DFT results

| Formula | Method | Result |
|---|---|---|
| tetragonal ZrO₂(001) on top of orthorhombic RuP₂(101) | r2SCAN+rVV10 with HSE06 band edges | valence band offset of ZrO₂ with respect to RuP₂ -3.68 eV; conduction band offset of ZrO₂ with respect to RuP₂ 0.97 eV |
| orthorhombic BiGaO₃(001) on top of monoclinic InGa₃N₄(010) [wurtzite (11-20)] | r2SCAN+rVV10 with HSE06 band edges | valence band offset of BiGaO₃ with respect to InGa₃N₄ -0.47 eV; conduction band offset of BiGaO₃ with respect to InGa₃N₄ 0.28 eV |